Simulation summary

Formula; System; Functional; Remark; Result
trigonal GeO2 (10-11) with a TiO2 (100) [P42/mnm] overlayer; -; r2SCAN+rVV10; -; closest atomic contact across the interface 1.77 Å
PtO2 on HfNCl; -; r2SCAN+rVV10 with HSE06 band edges; this method failed a lab check: barrier for holes; valence-band offset (bottom layer minus the top layer) 0.795 eV
Ta (110) bonded to Mg2SiO4 (100); -; r2SCAN+rVV10; -; interfacial separation 2.30 Å
B6P (01-12) with an Y3Ge4 (001) overlayer; -; r2SCAN+rVV10; this method failed a lab check: work of separation; ideal work of separation (W_sep) 2.52 J/m²
YPtSb (100) with a GaO2H (100) overlayer; -; r2SCAN+rVV10; -; "ideal work of separation (W_sep) 1.13 J/m²; closest atomic contact across the interface 2.32 Å; interfacial dipole -0.15 eV"
InI (010) with a PbS (100) overlayer; -; r2SCAN+rVV10; -; "ideal work of separation (W_sep) 0.38 J/m²; closest atomic contact across the interface 3.29 Å; interfacial dipole -0.09 eV"
Na (110) bonded to LiF (001); -; r2SCAN+rVV10; this method failed a lab check: a work of adhesion's change between two substrates; "separation work 0.11 J/m²; metal–substrate work of adhesion Wa (not exceeding 2σ_metal) 0.11 J/m²; Young contact angle θY 124 °"
substitutional Se impurity (As or P site) at the In0.5Ga0.5As/InP(001) interface; 1.43×10¹⁴/cm²; DFT-HSE06; -; "E(P site, bulk InP) − E(main interface site) 0.06 eV; energy at the P site in the second atomic layer of InP relative to the main interface site 0.00 eV; E(As site, 1st atomic layer of In0.5Ga0.5As) − E(main interface site) 0.03 eV; E(As site, bulk In0.5Ga0.5As) − E(main interface site) 0.00 eV"